Relaxed structures from a DFT study of these cases:
- the reaction CuCl(TMEDA)* + H* (on O) → Cu vacancy holding 1 H + CuCl(TMEDA)(g) (TMEDA = tetramethylethylenediamine) at a top Cu atom (originally bonded to 1 O) on bare Cu2O(111)
- the reaction Cu* + HCl(g) + TMEDA(g) → Cu vacancy holding 1 H + CuCl(TMEDA)(g) (TMEDA = tetramethylethylenediamine) at a top Cu atom (originally bonded to 1 O) on bare Cu2O(111)
- the vacancy left by removing a top Cu atom (originally bonded to 1 O) and putting 1 H in its place on bare Cu2O(111)
- the etch reaction 1/2 Cu2O(s) + HCl(g) + TMEDA(g) → CuCl(TMEDA)(g) + 0.5 H2O(g) (TMEDA = tetramethylethylenediamine) of bulk Cu2O (Pn-3m)
- a top Cu atom (originally bonded to 1 O) carrying 1 Cl and 1 TMEDA (the surface has 1 H on its O atoms; TMEDA = tetramethylethylenediamine) on bare Cu2O(111)

They can include metastable forms and reference structures, such as a clean host or a free molecule. Learned potentials proposed many of the starting structures, and made any amorphous part.

A slab (C6ClCu64H17N2O32), relaxed in r2SCAN+rVV10 with the first 48 atoms held:
122
Lattice="11.9648 0 0 -5.9824 10.3618 0 0 0 27.5" pbc="T T F"
O 3.5 1.739 6
O 9.482 1.739 6
O 0.509 6.92 6
O 6.491 6.92 6
Cu -1.04 2.603 6.627
Cu 4.942 2.603 6.627
Cu -4.031 7.784 6.627
Cu 1.951 7.784 6.627
Cu 3.378 0.077 6.687
Cu 9.361 0.077 6.687
Cu 2.124 2.662 6.716
Cu 8.107 2.662 6.716
Cu 0.387 5.258 6.687
Cu 6.369 5.258 6.687
Cu -0.867 7.843 6.716
Cu 5.116 7.843 6.716
O 0.505 3.472 7.111
O 6.487 3.472 7.111
O -2.486 8.653 7.111
O 3.496 8.653 7.111
Cu -2.011 4.684 7.224
Cu 3.971 4.684 7.224
Cu -5.002 9.865 7.224
Cu 0.98 9.865 7.224
O -0.15 0.395 8.472
O 5.833 0.395 8.472
O -3.141 5.576 8.472
O 2.841 5.576 8.472
Cu 0.05 3.676 8.914
Cu 6.032 3.676 8.914
Cu -2.941 8.857 8.914
Cu 3.041 8.857 8.914
Cu 1.334 1.229 9.211
Cu 4.325 1.218 9.158
Cu 7.316 1.229 9.211
Cu 10.307 1.218 9.158
Cu -1.658 6.41 9.211
Cu 1.334 6.399 9.158
Cu 4.325 6.41 9.211
Cu 7.316 6.399 9.158
Cu 2.772 3.872 9.252
Cu 8.754 3.872 9.252
Cu -0.219 9.053 9.252
Cu 5.763 9.053 9.252
O 2.842 2.11 9.836
O 8.824 2.11 9.836
O -0.149 7.291 9.836
O 5.833 7.291 9.836
O 5.658 3.826 10.745
O -3.384 9.071 10.724
O -0.098 3.658 10.764
O 2.864 9.083 10.751
Cu -3.197 7.287 11.232
Cu 7.234 4.629 11.343
Cu 5.7 2.081 11.428
Cu -1.578 4.569 11.42
Cu 2.756 7.342 11.449
Cu -1.823 9.837 11.398
Cu 1.303 9.876 11.374
Cu -4.968 10.027 11.394
Cu 4.466 10.038 11.431
Cu -0.177 1.84 11.508
Cu 1.321 4.674 11.451
Cu 4.192 4.762 11.455
Cu 2.737 1.885 11.64
Cu 8.906 2.147 11.648
Cu -0.322 7.156 11.639
Cu 5.764 7.446 11.66
O -3.139 5.487 11.816
O 5.722 0.303 12.014
O 2.73 5.639 12.12
Cu 11.744 0.374 13.354
Cu 8.087 6.239 13.39
O 2.868 1.82 13.46
O 8.815 2.254 13.471
O -0.452 7.119 13.461
O 5.556 7.331 13.483
Cu 4.058 8.383 13.529
Cu 8.703 0.434 13.606
Cu 1.046 8.196 13.558
Cu 1.265 2.671 13.729
Cu 4.374 2.847 13.691
Cu -1.448 2.89 13.727
Cu 7.219 3.112 13.719
Cu -0.242 5.305 13.678
Cu 5.701 5.527 13.715
Cu 2.785 0.038 13.884
Cu 5.54 0.224 13.876
Cu -2.043 7.923 13.91
Cu 7.047 8.167 14.192
O 2.519 9.087 14.18
O 5.712 3.854 14.345
O -0.015 3.694 14.449
O -3.336 8.823 14.763
O 5.908 9.732 14.972
H 1.986 6.419 15.239
Cu 1.321 9.654 15.631
H -5.467 10.163 15.604
Cl 5.284 0.204 16.006
H 10.185 0.522 15.952
H 3.382 7.204 15.98
H -0.194 6.747 16.118
H 9.112 1.927 16.191
C 2.407 6.761 16.188
C 9.565 1.059 16.672
H 2.539 5.887 16.842
N 1.512 7.75 16.805
C 0.207 7.129 17.058
H 3.903 8.986 17.119
N 8.503 0.174 17.171
H -0.485 7.876 17.448
H 10.204 1.407 17.497
H 7.252 1.789 17.621
H 0.289 6.292 17.767
C 3.126 9.346 17.799
C 7.683 0.927 18.128
C 2.099 8.256 18.056
H 6.861 0.32 18.499
H 2.568 7.44 18.625
H 1.286 8.647 18.671
H 3.618 9.622 18.744
H 8.297 1.27 18.973

A slab (C6ClCu64H17N2O32, net moment 2 μB), relaxed in r2SCAN+rVV10 with the first 48 atoms held:
122
Lattice="11.9648 0 0 -5.9824 10.3618 0 0 0 27.5" pbc="T T F"
O 3.5 1.739 6
O 9.482 1.739 6
O 0.509 6.92 6
O 6.491 6.92 6
Cu -1.04 2.603 6.627
Cu 4.942 2.603 6.627
Cu -4.031 7.784 6.627
Cu 1.951 7.784 6.627
Cu 3.378 0.077 6.687
Cu 9.361 0.077 6.687
Cu 2.124 2.662 6.716
Cu 8.107 2.662 6.716
Cu 0.387 5.258 6.687
Cu 6.369 5.258 6.687
Cu -0.867 7.843 6.716
Cu 5.116 7.843 6.716
O 0.505 3.472 7.111
O 6.487 3.472 7.111
O -2.486 8.653 7.111
O 3.496 8.653 7.111
Cu -2.011 4.684 7.224
Cu 3.971 4.684 7.224
Cu -5.002 9.865 7.224
Cu 0.98 9.865 7.224
O -0.15 0.395 8.472
O 5.833 0.395 8.472
O -3.141 5.576 8.472
O 2.841 5.576 8.472
Cu 0.05 3.676 8.914
Cu 6.032 3.676 8.914
Cu -2.941 8.857 8.914
Cu 3.041 8.857 8.914
Cu 1.334 1.229 9.211
Cu 4.325 1.218 9.158
Cu 7.316 1.229 9.211
Cu 10.307 1.218 9.158
Cu -1.658 6.41 9.211
Cu 1.334 6.399 9.158
Cu 4.325 6.41 9.211
Cu 7.316 6.399 9.158
Cu 2.772 3.872 9.252
Cu 8.754 3.872 9.252
Cu -0.219 9.053 9.252
Cu 5.763 9.053 9.252
O 2.842 2.11 9.836
O 8.824 2.11 9.836
O -0.149 7.291 9.836
O 5.833 7.291 9.836
O 5.663 3.834 10.745
O -3.384 9.066 10.725
O -0.1 3.66 10.765
O 2.869 9.081 10.754
Cu -3.183 7.284 11.236
Cu 7.235 4.643 11.345
Cu 5.707 2.087 11.421
Cu -1.573 4.585 11.416
Cu -1.826 9.844 11.392
Cu 1.304 9.874 11.371
Cu -4.964 10.026 11.399
Cu 4.473 10.045 11.424
Cu -0.186 1.842 11.507
Cu 1.317 4.671 11.47
Cu 4.188 4.76 11.456
Cu 2.766 7.341 11.451
Cu 2.744 1.912 11.643
Cu 8.912 2.155 11.647
Cu -0.346 7.131 11.633
Cu 5.758 7.455 11.662
O -3.139 5.486 11.841
O 5.722 0.306 12.005
O 2.73 5.639 12.126
Cu 11.739 0.382 13.353
Cu 8.077 6.278 13.388
O 2.869 1.836 13.463
O 8.812 2.266 13.468
O -0.459 7.122 13.456
O 5.538 7.353 13.487
Cu 4.027 8.382 13.54
Cu 8.69 0.447 13.599
Cu 1.024 8.219 13.553
Cu 1.264 2.69 13.725
Cu -1.449 2.895 13.731
Cu 4.372 2.867 13.675
Cu 7.218 3.125 13.715
Cu -0.237 5.31 13.687
Cu 5.695 5.55 13.704
Cu 2.762 0.049 13.865
Cu 5.531 0.23 13.865
Cu -2.033 7.952 13.918
Cu 7.026 8.19 14.199
O 2.494 9.106 14.184
O 5.712 3.875 14.328
O -0.019 3.7 14.462
O -3.346 8.836 14.755
O 5.89 9.752 14.98
H 1.957 6.411 15.239
Cu 1.305 9.653 15.64
H -5.498 10.197 15.614
Cl 5.277 0.232 15.998
H 10.158 0.503 15.959
H 3.352 7.198 15.982
H -0.221 6.736 16.112
H 9.085 1.909 16.188
C 2.377 6.754 16.189
C 9.537 1.043 16.675
H 2.509 5.88 16.843
N 1.481 7.741 16.806
C 0.174 7.123 17.053
H 3.873 8.97 17.129
N 8.475 0.161 17.18
H -0.52 7.872 17.434
H 10.174 1.397 17.499
H 7.231 1.781 17.634
H 0.25 6.29 17.765
C 3.095 9.33 17.807
C 7.66 0.917 18.139
C 2.065 8.243 18.06
H 6.837 0.312 18.513
H 2.53 7.424 18.629
H 1.251 8.635 18.674
H 3.584 9.605 18.754
H 8.279 1.256 18.982

A slab (C6ClCu64H17N2O32), relaxed in r2SCAN+rVV10 with the first 48 atoms held:
122
Lattice="11.9648 0 0 -5.9824 10.3618 0 0 0 27.5" pbc="T T F"
O 3.5 1.739 6
O 9.482 1.739 6
O 0.509 6.92 6
O 6.491 6.92 6
Cu -1.04 2.603 6.627
Cu 4.942 2.603 6.627
Cu -4.031 7.784 6.627
Cu 1.951 7.784 6.627
Cu 3.378 0.077 6.687
Cu 9.361 0.077 6.687
Cu 2.124 2.662 6.716
Cu 8.107 2.662 6.716
Cu 0.387 5.258 6.687
Cu 6.369 5.258 6.687
Cu -0.867 7.843 6.716
Cu 5.116 7.843 6.716
O 0.505 3.472 7.111
O 6.487 3.472 7.111
O -2.486 8.653 7.111
O 3.496 8.653 7.111
Cu -2.011 4.684 7.224
Cu 3.971 4.684 7.224
Cu -5.002 9.865 7.224
Cu 0.98 9.865 7.224
O -0.15 0.395 8.472
O 5.833 0.395 8.472
O -3.141 5.576 8.472
O 2.841 5.576 8.472
Cu 0.05 3.676 8.914
Cu 6.032 3.676 8.914
Cu -2.941 8.857 8.914
Cu 3.041 8.857 8.914
Cu 1.334 1.229 9.211
Cu 4.325 1.218 9.158
Cu 7.316 1.229 9.211
Cu 10.307 1.218 9.158
Cu -1.658 6.41 9.211
Cu 1.334 6.399 9.158
Cu 4.325 6.41 9.211
Cu 7.316 6.399 9.158
Cu 2.772 3.872 9.252
Cu 8.754 3.872 9.252
Cu -0.219 9.053 9.252
Cu 5.763 9.053 9.252
O 2.842 2.11 9.836
O 8.824 2.11 9.836
O -0.149 7.291 9.836
O 5.833 7.291 9.836
O 5.685 3.875 10.746
O -3.403 9.078 10.722
O -0.089 3.624 10.766
O 2.872 9.086 10.753
Cu -3.184 7.297 11.237
Cu 1.306 9.891 11.349
Cu 5.704 2.136 11.42
Cu -1.556 4.565 11.413
Cu 7.262 4.664 11.355
Cu 2.766 7.326 11.411
Cu -1.845 9.866 11.37
Cu -4.985 10.017 11.405
Cu 4.474 10.05 11.403
Cu -0.196 1.813 11.524
Cu 1.322 4.659 11.453
Cu 4.2 4.767 11.473
Cu 2.87 1.973 11.645
Cu 8.853 2.237 11.645
Cu -0.357 7.109 11.639
Cu 5.768 7.347 11.671
O -3.102 5.504 11.833
O 5.714 0.339 11.931
O 2.725 5.636 12.115
Cu 11.733 0.341 13.379
Cu 8.065 6.247 13.386
O 2.973 1.852 13.459
O 8.807 2.307 13.468
O -0.482 7.073 13.468
O 5.526 7.371 13.495
Cu 0.99 8.173 13.536
Cu 4.038 8.45 13.461
Cu 8.683 0.485 13.554
Cu 1.353 2.671 13.734
Cu -1.429 2.881 13.711
Cu -0.209 5.279 13.727
Cu 5.696 0.256 13.787
Cu 4.462 2.887 13.75
Cu 7.23 3.194 13.769
Cu 5.711 5.578 13.796
Cu 2.814 0.077 13.866
Cu -2.04 7.93 13.923
O 2.45 9.116 14.085
Cu 7.034 8.209 14.17
O 0.028 3.643 14.436
O 5.748 3.922 14.47
O -3.339 8.865 14.732
O 5.906 9.817 15.066
H 3.484 6.931 15.533
H -5.347 10.231 15.573
Cu 2.422 9.895 15.823
Cl 5.948 0.074 15.89
H 10.797 1.287 16.174
H 9.457 2.45 16.229
H 1.237 6.968 16.188
H 4.693 7.971 16.296
C 3.812 7.356 16.484
C 10.035 1.732 16.811
N 2.724 8.171 17.042
H 4.07 6.529 17.161
C 1.51 7.358 17.172
N 9.13 0.673 17.302
H 7.525 2.007 17.499
H 0.689 7.976 17.532
H 4.821 9.818 17.514
H 10.509 2.256 17.653
H 1.668 6.509 17.851
C 8.077 1.303 18.118
C 3.922 10.046 18.091
C 3.116 8.78 18.324
H 7.372 0.558 18.479
H 3.699 8.076 18.933
H 2.203 9.009 18.878
H 8.528 1.831 18.969
H 10.212 0.122 19.051

A slab (C6ClCu64H17N2O32, net moment 2 μB), relaxed in r2SCAN+rVV10 with the first 48 atoms held:
122
Lattice="11.9648 0 0 -5.9824 10.3618 0 0 0 27.5" pbc="T T F"
O 3.5 1.739 6
O 9.482 1.739 6
O 0.509 6.92 6
O 6.491 6.92 6
Cu -1.04 2.603 6.627
Cu 4.942 2.603 6.627
Cu -4.031 7.784 6.627
Cu 1.951 7.784 6.627
Cu 3.378 0.077 6.687
Cu 9.361 0.077 6.687
Cu 2.124 2.662 6.716
Cu 8.107 2.662 6.716
Cu 0.387 5.258 6.687
Cu 6.369 5.258 6.687
Cu -0.867 7.843 6.716
Cu 5.116 7.843 6.716
O 0.505 3.472 7.111
O 6.487 3.472 7.111
O -2.486 8.653 7.111
O 3.496 8.653 7.111
Cu -2.011 4.684 7.224
Cu 3.971 4.684 7.224
Cu -5.002 9.865 7.224
Cu 0.98 9.865 7.224
O -0.15 0.395 8.472
O 5.833 0.395 8.472
O -3.141 5.576 8.472
O 2.841 5.576 8.472
Cu 0.05 3.676 8.914
Cu 6.032 3.676 8.914
Cu -2.941 8.857 8.914
Cu 3.041 8.857 8.914
Cu 1.334 1.229 9.211
Cu 4.325 1.218 9.158
Cu 7.316 1.229 9.211
Cu 10.307 1.218 9.158
Cu -1.658 6.41 9.211
Cu 1.334 6.399 9.158
Cu 4.325 6.41 9.211
Cu 7.316 6.399 9.158
Cu 2.772 3.872 9.252
Cu 8.754 3.872 9.252
Cu -0.219 9.053 9.252
Cu 5.763 9.053 9.252
O 2.842 2.11 9.836
O 8.824 2.11 9.836
O -0.149 7.291 9.836
O 5.833 7.291 9.836
O 5.683 3.871 10.746
O -3.397 9.066 10.727
O -0.094 3.632 10.767
O 2.874 9.08 10.756
Cu -3.179 7.284 11.23
Cu 5.709 2.126 11.409
Cu -1.562 4.574 11.414
Cu 7.256 4.667 11.358
Cu 2.764 7.323 11.414
Cu -1.835 9.855 11.363
Cu 1.31 9.885 11.35
Cu -4.977 10.023 11.398
Cu 4.479 10.04 11.401
Cu -0.192 1.814 11.511
Cu 1.312 4.674 11.454
Cu 4.2 4.772 11.468
Cu 2.835 1.933 11.644
Cu 8.865 2.204 11.646
Cu -0.348 7.09 11.637
Cu 5.781 7.402 11.668
O 5.718 0.332 11.934
O -3.113 5.498 11.856
O 2.727 5.633 12.121
Cu 11.727 0.349 13.369
Cu 8.094 6.305 13.395
O 2.978 1.836 13.46
O 8.81 2.28 13.472
O -0.476 7.048 13.466
O 5.57 7.401 13.499
Cu 0.997 8.147 13.543
Cu 4.044 8.431 13.462
Cu 8.693 0.459 13.558
Cu 1.356 2.651 13.738
Cu -1.427 2.867 13.704
Cu 4.457 2.894 13.722
Cu -0.2 5.252 13.719
Cu 5.685 0.221 13.79
Cu 7.229 3.164 13.751
Cu 5.73 5.596 13.751
Cu 2.876 0.066 13.905
Cu -2.008 7.932 13.963
O 2.455 9.092 14.099
Cu 7.065 8.236 14.212
O 0.029 3.62 14.443
O 5.753 3.936 14.416
O -3.298 8.864 14.79
O 5.945 9.821 15.058
H 3.508 6.93 15.551
H -5.332 10.271 15.566
Cu 2.414 9.869 15.834
Cl 5.959 0.053 15.897
H 10.781 1.278 16.153
H 9.436 2.435 16.199
H 1.258 6.954 16.206
H 4.711 7.977 16.315
C 3.831 7.36 16.502
C 10.02 1.728 16.789
N 2.737 8.174 17.054
H 4.087 6.538 17.185
C 1.527 7.352 17.187
N 9.123 0.672 17.3
H 7.514 2.001 17.487
H 0.702 7.967 17.543
H 4.823 9.832 17.521
H 10.497 2.265 17.619
H 1.692 6.51 17.873
C 8.072 1.308 18.114
C 3.923 10.058 18.097
C 3.125 8.788 18.336
H 7.371 0.565 18.489
H 3.71 8.088 18.947
H 2.211 9.015 18.887
H 8.525 1.849 18.955
H 10.211 0.144 19.053

A slab (C6ClCu64H17N2O32), relaxed in r2SCAN+rVV10 with the first 48 atoms held:
122
Lattice="11.9648 0 0 -5.9824 10.3618 0 0 0 27.5" pbc="T T F"
O 3.5 1.739 6
O 9.482 1.739 6
O 0.509 6.92 6
O 6.491 6.92 6
Cu -1.04 2.603 6.627
Cu 4.942 2.603 6.627
Cu -4.031 7.784 6.627
Cu 1.951 7.784 6.627
Cu 3.378 0.077 6.687
Cu 9.361 0.077 6.687
Cu 2.124 2.662 6.716
Cu 8.107 2.662 6.716
Cu 0.387 5.258 6.687
Cu 6.369 5.258 6.687
Cu -0.867 7.843 6.716
Cu 5.116 7.843 6.716
O 0.505 3.472 7.111
O 6.487 3.472 7.111
O -2.486 8.653 7.111
O 3.496 8.653 7.111
Cu -2.011 4.684 7.224
Cu 3.971 4.684 7.224
Cu -5.002 9.865 7.224
Cu 0.98 9.865 7.224
O -0.15 0.395 8.472
O 5.833 0.395 8.472
O -3.141 5.576 8.472
O 2.841 5.576 8.472
Cu 0.05 3.676 8.914
Cu 6.032 3.676 8.914
Cu -2.941 8.857 8.914
Cu 3.041 8.857 8.914
Cu 1.334 1.229 9.211
Cu 4.325 1.218 9.158
Cu 7.316 1.229 9.211
Cu 10.307 1.218 9.158
Cu -1.658 6.41 9.211
Cu 1.334 6.399 9.158
Cu 4.325 6.41 9.211
Cu 7.316 6.399 9.158
Cu 2.772 3.872 9.252
Cu 8.754 3.872 9.252
Cu -0.219 9.053 9.252
Cu 5.763 9.053 9.252
O 2.842 2.11 9.836
O 8.824 2.11 9.836
O -0.149 7.291 9.836
O 5.833 7.291 9.836
O 5.683 3.861 10.745
O -3.385 9.072 10.73
O -0.105 3.625 10.762
O 2.904 9.042 10.766
Cu -3.19 7.288 11.236
Cu 5.734 2.105 11.392
Cu -1.572 4.553 11.418
Cu 7.26 4.649 11.357
Cu 4.188 4.749 11.446
Cu 2.79 7.298 11.447
Cu -1.817 9.835 11.378
Cu 1.342 9.849 11.358
Cu -4.976 10.025 11.372
Cu 4.482 10.031 11.428
Cu -0.201 1.812 11.5
Cu 1.317 4.629 11.459
Cu 2.822 1.916 11.646
Cu -0.346 7.119 11.629
Cu 8.943 2.081 11.654
Cu 5.84 7.461 11.665
O -3.111 5.491 11.838
O 5.746 0.303 11.92
O 2.717 5.601 12.126
Cu 11.747 0.362 13.35
Cu 8.219 6.273 13.445
O -0.44 7.029 13.446
O 2.995 1.822 13.464
O 8.858 2.131 13.482
O 5.746 7.422 13.505
Cu 8.769 0.312 13.65
Cu -0.221 5.204 13.625
Cu 1.086 8.034 13.583
Cu 1.363 2.638 13.722
Cu 4.49 2.869 13.685
Cu 7.28 3.047 13.692
Cu 4.123 8.242 13.652
Cu 5.906 0.482 13.764
Cu -1.42 2.79 13.758
Cu 5.835 5.617 13.765
Cu 3.013 0.078 14.004
Cu -1.954 7.921 13.976
O 2.543 8.944 14.19
O 5.824 3.915 14.294
Cu -4.728 8.245 14.276
O 0.031 3.608 14.431
O -3.138 8.886 14.913
O 6.077 9.819 14.991
H -5.315 10.342 15.566
Cl 6.308 0.522 15.856
H -0.447 6.327 15.919
Cu 1.63 8.718 15.868
H 10.098 0.314 16.447
H 1.181 5.783 16.357
H 4.793 8.5 16.353
C 0.277 6.263 16.731
H -1.314 8.411 16.699
H 3.878 7.174 17.096
N 0.58 7.626 17.212
C 4.213 8.202 17.227
C 9.533 0.14 17.365
H 8.685 0.822 17.4
N 3.069 9.115 17.365
H -0.154 5.654 17.536
C -0.693 8.277 17.586
H -0.501 9.259 18.011
H 4.863 8.258 18.113
H 10.195 0.325 18.223
H 2.16 6.707 18.23
H -1.225 7.652 18.314
C 1.481 7.546 18.389
C 2.272 8.829 18.565
H 1.594 9.672 18.716
H 0.899 7.328 19.293
H 2.913 8.751 19.457

A slab (C6ClCu64H17N2O32, net moment 2 μB), relaxed in r2SCAN+rVV10 with the first 48 atoms held:
122
Lattice="11.9648 0 0 -5.9824 10.3618 0 0 0 27.5" pbc="T T F"
O 3.5 1.739 6
O 9.482 1.739 6
O 0.509 6.92 6
O 6.491 6.92 6
Cu -1.04 2.603 6.627
Cu 4.942 2.603 6.627
Cu -4.031 7.784 6.627
Cu 1.951 7.784 6.627
Cu 3.378 0.077 6.687
Cu 9.361 0.077 6.687
Cu 2.124 2.662 6.716
Cu 8.107 2.662 6.716
Cu 0.387 5.258 6.687
Cu 6.369 5.258 6.687
Cu -0.867 7.843 6.716
Cu 5.116 7.843 6.716
O 0.505 3.472 7.111
O 6.487 3.472 7.111
O -2.486 8.653 7.111
O 3.496 8.653 7.111
Cu -2.011 4.684 7.224
Cu 3.971 4.684 7.224
Cu -5.002 9.865 7.224
Cu 0.98 9.865 7.224
O -0.15 0.395 8.472
O 5.833 0.395 8.472
O -3.141 5.576 8.472
O 2.841 5.576 8.472
Cu 0.05 3.676 8.914
Cu 6.032 3.676 8.914
Cu -2.941 8.857 8.914
Cu 3.041 8.857 8.914
Cu 1.334 1.229 9.211
Cu 4.325 1.218 9.158
Cu 7.316 1.229 9.211
Cu 10.307 1.218 9.158
Cu -1.658 6.41 9.211
Cu 1.334 6.399 9.158
Cu 4.325 6.41 9.211
Cu 7.316 6.399 9.158
Cu 2.772 3.872 9.252
Cu 8.754 3.872 9.252
Cu -0.219 9.053 9.252
Cu 5.763 9.053 9.252
O 2.842 2.11 9.836
O 8.824 2.11 9.836
O -0.149 7.291 9.836
O 5.833 7.291 9.836
O 5.678 3.86 10.741
O -3.388 9.068 10.727
O -0.108 3.655 10.762
O 2.89 9.052 10.765
Cu -3.18 7.286 11.23
Cu 5.729 2.1 11.382
Cu -1.583 4.581 11.408
Cu 7.247 4.665 11.351
Cu -1.827 9.84 11.379
Cu 1.326 9.847 11.365
Cu -4.971 10.033 11.382
Cu 4.474 10.036 11.423
Cu -0.201 1.84 11.492
Cu 1.32 4.656 11.461
Cu 4.196 4.771 11.45
Cu 2.781 7.315 11.456
Cu 2.766 1.889 11.644
Cu -0.351 7.107 11.625
Cu 8.933 2.085 11.653
Cu 5.827 7.564 11.659
O 5.733 0.305 11.929
O -3.131 5.497 11.863
O 2.729 5.619 12.138
Cu 11.723 0.39 13.342
Cu 8.183 6.338 13.427
O -0.444 7.031 13.443
O 2.94 1.829 13.463
O 8.808 2.173 13.478
O 5.708 7.49 13.502
Cu 8.701 0.355 13.647
Cu 4.417 2.907 13.626
Cu -0.234 5.208 13.649
Cu 1.075 8.053 13.572
Cu 4.092 8.332 13.64
Cu 1.3 2.634 13.719
Cu 7.23 3.093 13.656
Cu 5.777 5.67 13.654
Cu 5.848 0.485 13.775
Cu -1.461 2.807 13.764
Cu 2.977 0.083 14.002
Cu -1.94 7.947 13.988
O 5.755 3.969 14.195
O 2.498 8.995 14.219
Cu -4.756 8.291 14.272
O -0.012 3.609 14.459
O -3.154 8.888 14.915
O 6.031 9.87 15.001
H 0.586 0.055 15.588
Cl 6.22 0.558 15.871
H -0.517 6.362 15.931
Cu 1.555 8.754 15.866
H 4.717 8.545 16.326
H 10.012 0.348 16.405
H 1.115 5.826 16.36
C 0.211 6.302 16.74
H -1.391 8.442 16.719
H 3.802 7.213 17.062
N 0.51 7.667 17.22
C 4.137 8.241 17.199
C 9.456 0.18 17.33
N 2.992 9.154 17.344
H 8.608 0.862 17.37
H -0.212 5.692 17.547
C -0.764 8.312 17.601
H -0.574 9.295 18.025
H 4.787 8.293 18.084
H 10.127 0.369 18.18
H 2.097 6.752 18.231
H -1.287 7.684 18.334
C 1.418 7.591 18.392
C 2.209 8.875 18.556
H 1.531 9.719 18.708
H 0.842 7.375 19.3
H 2.861 8.803 19.44

A slab (C6ClCu64H17N2O32), relaxed in r2SCAN+rVV10 with the first 48 atoms held:
122
Lattice="11.9648 0 0 -5.9824 10.3618 0 0 0 27.5" pbc="T T F"
O 3.5 1.739 6
O 9.482 1.739 6
O 0.509 6.92 6
O 6.491 6.92 6
Cu -1.04 2.603 6.627
Cu 4.942 2.603 6.627
Cu -4.031 7.784 6.627
Cu 1.951 7.784 6.627
Cu 3.378 0.077 6.687
Cu 9.361 0.077 6.687
Cu 2.124 2.662 6.716
Cu 8.107 2.662 6.716
Cu 0.387 5.258 6.687
Cu 6.369 5.258 6.687
Cu -0.867 7.843 6.716
Cu 5.116 7.843 6.716
O 0.505 3.472 7.111
O 6.487 3.472 7.111
O -2.486 8.653 7.111
O 3.496 8.653 7.111
Cu -2.011 4.684 7.224
Cu 3.971 4.684 7.224
Cu -5.002 9.865 7.224
Cu 0.98 9.865 7.224
O -0.15 0.395 8.472
O 5.833 0.395 8.472
O -3.141 5.576 8.472
O 2.841 5.576 8.472
Cu 0.05 3.676 8.914
Cu 6.032 3.676 8.914
Cu -2.941 8.857 8.914
Cu 3.041 8.857 8.914
Cu 1.334 1.229 9.211
Cu 4.325 1.218 9.158
Cu 7.316 1.229 9.211
Cu 10.307 1.218 9.158
Cu -1.658 6.41 9.211
Cu 1.334 6.399 9.158
Cu 4.325 6.41 9.211
Cu 7.316 6.399 9.158
Cu 2.772 3.872 9.252
Cu 8.754 3.872 9.252
Cu -0.219 9.053 9.252
Cu 5.763 9.053 9.252
O 2.842 2.11 9.836
O 8.824 2.11 9.836
O -0.149 7.291 9.836
O 5.833 7.291 9.836
O 5.693 3.843 10.749
O -3.377 9.091 10.731
O -0.095 3.643 10.764
O 2.874 9.05 10.753
Cu -3.179 7.305 11.223
Cu 5.732 2.096 11.423
Cu -1.563 4.573 11.411
Cu 1.335 4.643 11.45
Cu 7.26 4.658 11.365
Cu 4.21 4.753 11.449
Cu 2.763 7.304 11.442
Cu -1.81 9.854 11.39
Cu 1.32 9.854 11.38
Cu -4.979 10.045 11.372
Cu 4.459 10.028 11.426
Cu -0.211 1.83 11.492
Cu 2.782 1.9 11.644
Cu -0.259 7.148 11.635
Cu 8.92 2.107 11.655
Cu 5.87 7.455 11.661
O -3.105 5.509 11.828
O 5.738 0.312 11.994
O 2.741 5.603 12.128
Cu 11.71 0.377 13.346
Cu 8.239 6.302 13.424
O 2.924 1.807 13.465
O 8.814 2.196 13.481
O -0.326 7.068 13.457
O 5.771 7.389 13.496
Cu 1.201 8.135 13.576
Cu 4.207 8.351 13.55
Cu 8.784 0.378 13.666
Cu 1.288 2.616 13.734
Cu 4.416 2.852 13.703
Cu 7.233 3.08 13.724
Cu -0.207 5.234 13.663
Cu 5.835 5.575 13.721
Cu -1.454 2.821 13.774
Cu 5.778 0.141 13.853
Cu 2.981 0.06 13.992
Cu -1.859 7.931 14.005
O 2.657 9.024 14.146
O 5.748 3.892 14.319
Cu -4.726 8.22 14.274
O -0.006 3.627 14.473
H 3.035 6.617 14.911
O -3.132 8.847 14.879
O 6.086 9.764 14.936
H 1.9 5.26 15.025
C 2.506 5.961 15.603
H -5.421 10.289 15.602
Cu 0.038 7.904 15.745
H -2.748 6.284 15.972
Cl -0.023 10.208 15.97
H -1.394 5.158 16.159
H 3.244 5.397 16.191
N 1.645 6.765 16.491
H 2.936 8.41 16.454
C -2.01 5.894 16.678
H 0.619 4.99 16.853
H -2.771 8.379 17.077
N -1.191 7.011 17.179
C 2.493 7.746 17.196
C 0.972 5.845 17.434
H -2.54 5.405 17.507
H 3.283 7.232 17.76
C -2.073 7.998 17.823
H 1.894 8.348 17.878
C -0.186 6.518 18.143
H 1.692 5.467 18.173
H -1.475 8.829 18.194
H 0.167 7.377 18.716
H -2.622 7.538 18.656
H -0.647 5.817 18.852
